compound; case; theory; result
isolated neutral Li–Cu atom pair; lowest electronic state found, positive if the Cu end is positive; scalar-relativistic r2SCAN; "dipole moment (0.3 Å apart) -0.38 D; dipole moment (0.35 Å apart) -0.54 D; dipole moment (0.4 Å apart) -0.71 D; dipole moment (0.45 Å apart) -0.91 D; dipole moment (0.5 Å apart) -1.14 D; dipole moment (0.6 Å apart) -4.99 D"
gaseous FeI2(CO); name: carbonyldiiodoiron; ωB97M-V without VV10//ωB97X-D3(BJ); dipole moment 2.92 D
gaseous Ti(NMe2)2(OH)2; -; PBE0-D3(BJ); "dipole moment 1.01 D; HOMO energy -6.14 eV; computed HOMO-LUMO gap 5.53 eV; zero-point energy 496.6 kJ/mol; standard entropy at 298 K 500 J/(mol K); harmonic wavenumber of the strongest infrared band 2974 cm-1"
gaseous AlMe2(OiPr); name: isopropoxodimethylaluminium (DMAI); ωB97M-V without VV10//ωB97X-D3(BJ); dipole moment 0.92 D
gaseous RhH(C2H4)(acac)(NH2); acac: acetylacetonate; ωB97X-D3(BJ); dipole moment 2.06 D
gaseous AlMe2(hfac); hfac: hexafluoroacetylacetonato; PBE0-D3(BJ); "dipole moment 1.20 D; HOMO energy -7.49 eV; computed HOMO-LUMO gap 4.07 eV; zero-point energy 366.5 kJ/mol; standard entropy at 298 K 557 J/(mol K); harmonic wavenumber of the strongest infrared band 1247 cm-1"
an isolated pair of neutral B and Kr atoms; lowest electronic state found, positive if the Kr end is positive; scalar-relativistic r2SCAN; "dipole moment (0.125 Å apart) 0.44 D; dipole moment (0.15 Å apart) 0.26 D; dipole moment (0.2 Å apart) 0.06 D; dipole moment (0.25 Å apart) 0.06 D; dipole moment (0.3 Å apart) -0.24 D; dipole moment (0.35 Å apart) -1.18 D"
gaseous AlBr3(py); name: tribromo(pyridine)aluminium; ωB97M-V without VV10//ωB97X-D3(BJ); dipole moment 8.91 D